First-principles data

compound; symmetry; case; theory; electronic density of states near the Fermi level (within about 0.2 eV) [states/eV per atom]; spin polarisation near the Fermi level [%]; highest spin magnetic moment among all atomic sites [μB]
SmMn2Si2; I4/mmm; -2% biaxial strain in the (001) plane; r2SCAN; 1.292; 43.04; 5.340